[r²SCAN+rVV10] Hf₀.₅Zr₀.₅O₂:Tm (Pca2₁, 12.5% cation-site substitution, 3.12% of O sites vacant for charge balance), relaxed lattice parameters and positions (zero stress), one Hf₁₄Zr₁₄Tm₄O₆₂ SQS, no configurational averaging (remark: not checked against measurements): average high-frequency dielectric constant ε_∞ = 4.74
[DFT (PBEsol)] tetragonal (P42/nmc) Hf0.5Zr0.5O2 with Y on 6.25% of the cation sites and H on 3.12% of the anion sites, stress-free, one quasi-random Hf15Zr15Y2O62H2 cell (remark: not checked against measurements): average high-frequency dielectric constant ε_∞ = 5.36
[DFT (LDA)] tetragonal (P42/nmc) ZrO2 with La on 6.25% of the cation sites, Sc on 6.25% of the cation sites and compensating vacancies on 3.12% of the O sites, stress-free, one quasi-random Zr28La2Sc2O62 cell (remark: not checked against measurements; the tetragonal cell is distorted, and is tetragonal only on average; the cell is held, and may deform if free): average high-frequency dielectric constant ε_∞ = 5.46
[DFT (r2SCAN)] monoclinic (P21/c) Hf0.75Zr0.25O2 with Ca on 3.12% of the cation sites and compensating vacancies on 1.56% of the O sites, stress-free, one quasi-random Hf23Zr8CaO63 cell (remark: not checked against measurements): average high-frequency dielectric constant ε_∞ = 4.56
[hybrid DFT (HSE06)] Sc,Cl-codoped polar orthorhombic ZrO₂ (Pca2₁) with Sc on 6.25% of cation sites and Cl on 3.12% of anion sites, relaxed lattice parameters and positions (zero stress), one Zr₃₀Sc₂O₆₂Cl₂ SQS, no configurational averaging (remark: not checked against measurements): average high-frequency dielectric constant ε_∞ = 4.70
[DFT (r2SCAN)] monoclinic (P21/c) HfO2 with Y on 12.5% of the cation sites and W on 6.25% of the cation sites, stress-free, one quasi-random Hf26Y4W2O64 cell (remark: not checked against measurements): average high-frequency dielectric constant ε_∞ = 4.62
[DFT (PBEsol)] polar orthorhombic HfO₂ (space group Pca2_1) with 3.12% of the cations replaced by Mg and 3.12% by Mo, relaxed lattice parameters and positions (zero stress), one Hf₃₀MgMoO₆₄ SQS, no configurational averaging (remark: not checked against measurements): average high-frequency dielectric constant ε_∞ = 5.28
[DFT (PBEsol)] Hf₀.₅Zr₀.₅O₂:Ag (Pca2₁, 6.25% cation-site substitution, 4.69% of O sites vacant for charge balance), relaxed lattice parameters and positions (zero stress), one Hf₁₅Zr₁₅Ag₂O₆₁ SQS, no configurational averaging (remark: not checked against measurements): average high-frequency dielectric constant ε_∞ = 5.33
[r²SCAN+rVV10] polar orthorhombic (Pca21) ZrO2 with Ho on 6.25% of the cation sites and compensating vacancies on 1.56% of the O sites, stress-free, one quasi-random Zr30Ho2O63 cell (remark: not checked against measurements): average high-frequency dielectric constant ε_∞ = 4.98
[DFT (PBEsol)] t-phase ZrO₂ (P42/nmc) with 6.25% Eu (cation-site basis) and 1.56% compensating O vacancies (O-site basis), relaxed lattice parameters and positions (zero stress), one Zr₃₀Eu₂O₆₃ SQS, no configurational averaging (remark: not checked against measurements): average high-frequency dielectric constant ε_∞ = 5.52
[DFT (PBEsol)] (Ge, Sn) co-doped monoclinic ZrO₂ (P21/c) with 3.12% Ge and 3.12% Sn on the cation sites, relaxed lattice parameters and positions (zero stress), one Zr₃₀GeSnO₆₄ SQS, no configurational averaging (remark: not checked against measurements): average high-frequency dielectric constant ε_∞ = 5.28
[DFT (LDA)] P42/nmc tetragonal ZrO₂ containing 6.25% strontium and 12.5% tantalum on the metal sites, relaxed lattice parameters and positions (zero stress), one Zr₂₆Ta₄Sr₂O₆₄ SQS, no configurational averaging (remark: not checked against measurements): average high-frequency dielectric constant ε_∞ = 5.59
[DFT (r2SCAN)] N,Cl-codoped monoclinic ZrO₂ (P21/c) with N on 1.56% and Cl on 1.56% of anion sites, Zr₃₂O₆₂NCl supercell, cell shape and volume relaxed to zero stress (remark: not checked against measurements): average high-frequency dielectric constant ε_∞ = 4.95
[r²SCAN+rVV10] Hf₀.₂₅Zr₀.₇₅O₂:Ba (Pca2₁, 3.12% cation-site substitution, 1.56% of O sites vacant for charge balance), relaxed lattice parameters and positions (zero stress), one Zr₂₄Hf₇BaO₆₃ SQS, no configurational averaging (remark: not checked against measurements): average high-frequency dielectric constant ε_∞ = 4.96
[r²SCAN+rVV10] monoclinic HfO₂:La (P21/c), 12.5% cation-site substitution, compensating V_O on 3.12% of the O sites, dopants filling adjacent cation planes plane by plane normal to the polar-phase a axis, Hf₂₈La₄O₆₂ supercell, cell shape and volume relaxed to zero stress (remark: not checked against measurements): average high-frequency dielectric constant ε_∞ = 4.54
[DFT (LDA)] Sc,H-codoped polar orthorhombic Hf₀.₅Zr₀.₅O₂ (Pca2₁) with Sc on 3.12% of cation sites and H on 1.56% of anion sites, relaxed lattice parameters and positions (zero stress), one Zr₁₆Hf₁₅ScO₆₃H SQS, no configurational averaging (remark: not checked against measurements): average high-frequency dielectric constant ε_∞ = 5.34
[DFT (r2SCAN)] monoclinic (P21/c) ZrO2 with Si on 3.12% of the cation sites and Sn on 3.12% of the cation sites, stress-free, one quasi-random Zr30SiSnO64 cell (remark: not checked against measurements): average high-frequency dielectric constant ε_∞ = 4.77
[hybrid DFT (HSE06)] P42/nmc tetragonal Hf₀.₅Zr₀.₅O₂ containing 6.25% gallium and 6.25% phosphorus on the metal sites, relaxed lattice parameters and positions (zero stress), one Hf₁₄Zr₁₄Ga₂P₂O₆₄ SQS, no configurational averaging (remark: not checked against measurements; the tetragonal cell is distorted, and is tetragonal only on average): average high-frequency dielectric constant ε_∞ = 4.39
[DFT (PBEsol)] P42/nmc tetragonal HfO₂ containing 3.12% aluminum and 3.12% phosphorus on the metal sites, relaxed lattice parameters and positions (zero stress), one Hf₃₀AlPO₆₄ SQS, no configurational averaging (remark: not checked against measurements; the tetragonal cell is distorted, and is tetragonal only on average): average high-frequency dielectric constant ε_∞ = 5.05
[DFT (r2SCAN)] monoclinic (P21/c) ZrO2 with Na on 6.25% of the cation sites and compensating vacancies on 4.69% of the O sites, stress-free, one quasi-random Zr30Na2O61 cell (remark: not checked against measurements): average high-frequency dielectric constant ε_∞ = 4.64
[r²SCAN+rVV10] C-substituted m-phase Hf₀.₅Zr₀.₅O₂ (P21/c) with an anion-site C fraction of 1.56% and a compensating O-vacancy fraction of 1.56%, relaxed lattice parameters and positions (zero stress), one Hf₁₆Zr₁₆CO₆₂ SQS, no configurational averaging (remark: not checked against measurements): average high-frequency dielectric constant ε_∞ = 4.84
[DFT (LDA)] HfO₂ (monoclinic, P21/c) with an S anion-site fraction of 1.56%, Hf₃₂O₆₃S supercell, cell shape and volume relaxed to zero stress (remark: not checked against measurements): average high-frequency dielectric constant ε_∞ = 5.12
[r²SCAN+rVV10] tetragonal (P42/nmc) Hf0.75Zr0.25O2 with Ti on 3.12% of the cation sites, stress-free, one quasi-random Hf23Zr8TiO64 cell (remark: not checked against measurements): average high-frequency dielectric constant ε_∞ = 4.89
[r²SCAN+rVV10] (Al, P) co-doped monoclinic Hf₀.₅Zr₀.₅O₂ (P21/c) with 3.12% Al and 3.12% P on the cation sites, relaxed lattice parameters and positions (zero stress), one Hf₁₅Zr₁₅AlPO₆₄ SQS, no configurational averaging (remark: not checked against measurements): average high-frequency dielectric constant ε_∞ = 4.61
[r²SCAN+rVV10] monoclinic (P21/c) Hf0.25Zr0.75O2 with Mg on 6.25% of the cation sites and compensating vacancies on 3.12% of the O sites, stress-free, one quasi-random Zr23Hf7Mg2O62 cell (remark: not checked against measurements): average high-frequency dielectric constant ε_∞ = 4.66
[DFT (r2SCAN)] tetragonal (P42/nmc) HfO2 with V on 12.5% of the cation sites and N on 6.25% of the anion sites, stress-free, one quasi-random Hf28V4O60N4 cell (remark: not checked against measurements; the tetragonal cell is distorted, and is tetragonal only on average): average high-frequency dielectric constant ε_∞ = 5.13
[r²SCAN+rVV10] ZrO₂ in the tetragonal P42/nmc structure with Se substituted on 3.12% of the anion sites, Zr₃₂O₆₂Se₂ supercell, cell shape and volume relaxed to zero stress (remark: not checked against measurements; the tetragonal cell is distorted, and is tetragonal only on average; the cell is held, and may deform if free): average high-frequency dielectric constant ε_∞ = 5.29
[DFT (PBEsol)] P42/nmc tetragonal HfO₂ containing 6.25% yttrium and 3.12% molybdenum on the metal sites, relaxed lattice parameters and positions (zero stress), one Hf₂₉Y₂MoO₆₄ SQS, no configurational averaging (remark: not checked against measurements; the tetragonal cell is distorted, and is tetragonal only on average; the cell is held, and may deform if free): average high-frequency dielectric constant ε_∞ = 5.23
[DFT (PBEsol)] vacancy-compensated C-doped tetragonal ZrO₂ (P42/nmc), with C on 3.12% of anion sites and vacancies on 3.12% of O sites, Zr₃₂C₂O₆₀ supercell, cell shape and volume relaxed to zero stress (remark: not checked against measurements): average high-frequency dielectric constant ε_∞ = 5.91